[LAK on r2SCAN geometries] In2O3 (Ia-3) doped with molybdenum to 9.5×10²⁰ cm⁻³ (3.12% of the indium sites), periodic array of neutral dopants, site beside 6 O, at the undoped r2SCAN lattice, site symmetry -3, no spin-orbit coupling (remark: the same calculation in HSE06 missed its lab check; another form is close in energy, and other methods may prefer it; dopant states pin the Fermi level, so the carrier count is an estimate): rise of the absorption edge (undoped host with as many electrons in rigid bands) = 0.358 eV, optical effective mass (undoped host with as many electrons in rigid bands) = 0.267 m_e, unscreened plasma energy (undoped host with as many electrons in rigid bands) = 0.770 eV